Calculated properties

r2SCAN+rVV10 gives the NiSb2(010) (Pnnm)/Cu2ZnSnS4(001) (I-4) interface a shortest nearest-neighbour distance across the interface of 2.45 Å and an interface dipole potential step ΔV of -0.31 eV. r2SCAN+rVV10 with HSE06 band edges gives Cmcm HfTe5(021) on Cmc21 Ge2ON2(100) (remark: this method failed a lab check: a barrier's change between two metals on one substrate) an n-SBH of 1.58 eV and a p-SBH of 2.88 eV. r2SCAN+rVV10 predicts that 1L-GaTe in contact with ZrSiS has an unrelaxed W_sep of 0.289 J m-2, an interlayer spacing at the contact of 3.285 Å, a WF of the contact of 4.808 eV and a VL shift on addition of the two-dimensional layer of -0.123 eV. r2SCAN+rVV10 with HSE06 band edges predicts that PtSi(011) (Pnma)/GeS(100) (Pnma) (remark: this method failed a lab check: a barrier's change between two metals on one substrate) has an n-SBH of 0.63 eV and a p-SBH of 1.05 eV. r2SCAN+rVV10 with HSE06 band edges gives Cu2ZnSiTe4(001) (I-42m) covered by ZrO2(001) (P42/nmc) an Ev(ZrO2) - Ev(Cu2ZnSiTe4) of -4.16 eV and an Ec(ZrO2) - Ec(Cu2ZnSiTe4) of 0.66 eV. r2SCAN with hybrid band edges predicts that an a-Sc0.8Ta0.2O1.7 gate dielectric on InAs (remark: a learned potential made the glass; this method failed its lab check) has a conduction band offset (Sc0.8Ta0.2O1.7 relative to InAs) of 3.266 eV and a valence band offset (barrier for holes) of 2.305 eV. r2SCAN with HSE06's opening predicts that an a-SiO2/largely crystalline HfO2 stack with a dipole layer of 50% Mg/50% Y oxide (remark: a learned potential made the glass) has a calculated slab band gap of 4.979 eV. r2SCAN+rVV10 with HSE06 band edges gives ZnSe(100) (F-43m) covered by KH(100) (Fm-3m) an Ev(KH) - Ev(ZnSe) of -1.16 eV and an Ec(KH) - Ec(ZnSe) of 1.00 eV. r2SCAN+rVV10 with HSE06 band edges predicts that R-3 MnTiO3(10-14) on R-3c LaAlO3(11-20) has an Ev(MnTiO3) - Ev(LaAlO3) of 1.10 eV and an Ec(MnTiO3) - Ec(LaAlO3) of -0.79 eV. a dielectric-dependent hybrid with spin–orbit coupling gives La0.5Bi0.5Al0.25Sc0.75O3/BiSc0.75Al0.25O3, strained to Sr0.5Pb0.5TiO3 (001) (remark: this method failed a lab check: barrier for electrons) an Ec(BiAl0.25Sc0.75O3) - Ec(La0.5Bi0.5Al0.25Sc0.75O3) of -0.159 eV. r2SCAN meta-GGA gives V2C on β-Ga2O3(-201) an interfacial energy γ of 0.41 J m-2. r2SCAN+rVV10 with HSE06 band edges gives Ir(001) on top of Y2O3(110) an n-SBH of 2.57 eV.